When cleavage of SiH<sub>2</sub>I<sub>2</sub>* into SiHI<sub>2</sub>* and H* on CoSi(100) with Co/Si termination and 1.9 preadsorbed EtCp per nm² (1.56 nm² cell) is calculated with rev-vdW-DF2, the Si-H distance in the transition state (breaking bond) is 2.42 Å, the magnitude of the transition state's imaginary frequency (rigid slab) is 440 cm-1, the net Bader charge on the adsorbate in the transition state is -0.34 e and the zero-point correction to the forward barrier is -0.06 eV.